Crystal	Symmetry	Method	Remark	Result
MgZn5Se4Te2	P31m	PBEsol	-	hole mass (harmonic mean over directions) 0.265 m_e; shear modulus (Hill average) 23.30 GPa; Young's modulus (Hill average) 61.39 GPa; elastic constant C11 89.44 GPa; elastic constant C12 43.16 GPa; elastic constant C13 33.84 GPa
Mg2BeHgS4	R3m	r2SCAN	-	hole mass (harmonic mean over directions) 0.777 m_e
ScGaWO6	P-31c	vdW-DF3-opt1	-	hole mass (harmonic mean over directions) 1.073 m_e
Al2CTe	I-42d	PBEsol	-	hole mass (harmonic mean over directions) 0.407 m_e; shear modulus (Hill average) 52.94 GPa; Young's modulus (Hill average) 133.8 GPa; elastic constant C11 152.1 GPa; elastic constant C12 55.72 GPa
InAl6Sb7	R3m	PBEsol	-	hole mass (harmonic mean over directions) 0.194 m_e; shear modulus (Hill average) 27.61 GPa; Young's modulus (Hill average) 70.39 GPa; elastic constant C11 93.67 GPa; elastic constant C12 33.71 GPa
PdO2F2	P-1	rVV10	doubtful	hole mass (harmonic mean over directions) 3.618 m_e
MgAl2Se4	P-42m	LDA	doubtful	hole mass (harmonic mean over directions) 0.805 m_e
K2BaMoWO8	R3m	optB86b-vdW	doubtful	hole mass (harmonic mean over directions) 4.615 m_e
Li2MgHgAs2	P-4m2	r2SCAN	-	hole mass (harmonic mean over directions) 0.132 m_e
Al2PBi	I-42d	r2SCAN	-	hole mass (harmonic mean over directions) 0.255 m_e
Al3Tl2P3S3	Pm	r2SCAN+SOC	doubtful	hole mass (harmonic mean over directions) 1.407 m_e
BaSr2ZnTe4	P2/m	r2SCAN	-	hole mass (harmonic mean over directions) 0.362 m_e
Mg2SbAsO6	Cmcm	r2SCAN+D4	-	hole mass (harmonic mean over directions) 2.501 m_e; highest zone-centre vibration of the computed cell 968.9 cm⁻¹
CaCdVO4	Cm	r2SCAN	doubtful	hole mass (harmonic mean over directions) 2.679 m_e
Zr4Fe2Pt2Bi3Sb	C2	PBEsol	-	hole mass (harmonic mean over directions) 1.165 m_e; shear modulus (Hill average) 60.10 GPa; Young's modulus (Hill average) 157.2 GPa; Poisson's ratio (Hill average) 0.308; longitudinal speed of sound in a polycrystal 4.471 km/s
Sc4O4I3Br	Cm	r2SCAN+D3(BJ)	doubtful	hole mass (harmonic mean over directions) 0.696 m_e
BaSb2Te4	R-3m	LDA	doubtful: the gap is so narrow that the bands may be inverted	hole mass (harmonic mean over directions) 0.233 m_e
CsKScInCl6	R3	r2SCAN+rVV10	doubtful	hole mass (harmonic mean over directions) 1.019 m_e
Fr2Na3Cl5	C2/m	r2SCAN+D3(BJ)-ATM	doubtful	hole mass (harmonic mean over directions) 3.834 m_e
Se4I4BrCl3	P1	LDA	-	hole mass (harmonic mean over directions) 0.826 m_e
MgGePN	I2_12_12_1	LDA	-	hole mass (harmonic mean over directions) 0.408 m_e; shear modulus (Hill average) 45.51 GPa; Young's modulus (Hill average) 117.7 GPa; highest zone-centre vibration of the computed cell 617.1 cm⁻¹; energy of mixing from MgGeP2 and MgGeN2 in the I-42d structure 190.1 meV/atom; Poisson's ratio (Hill average) 0.293
Ga3In2As4Sb	Cm	r2SCAN	-	hole mass (harmonic mean over directions) 0.056 m_e
RbKCdTe2	I-4m2	r2SCAN+D4	-	hole mass (harmonic mean over directions) 0.663 m_e
Al3As2Sb	P3m1	PBEsol	-	hole mass (harmonic mean over directions) 0.227 m_e; shear modulus (Hill average) 35.02 GPa; Young's modulus (Hill average) 88.89 GPa; elastic constant C11 116.6 GPa; elastic constant C12 40.07 GPa